DFT results

## La2MnAgC in P4/mmm
r²SCAN results
ε_2^inter(0.5 eV): 47
ε_2^inter(0.75 eV): 34
ε_2^inter(1 eV): 24
ε_2^inter(1.25 eV): 20
ε_2^inter(1.5 eV): 15
ε_2^inter(2 eV): 14